compound; symmetry; case; method; remark; result
NaTaN2; I-42d; (116) surface; r2SCAN meta-GGA; may be polar; surface energy 2.00 J m-2
TcV8Sc7O32; C2, #5; -; r2SCAN meta-GGA; -; cell volume per atom 10.4 A^3/atom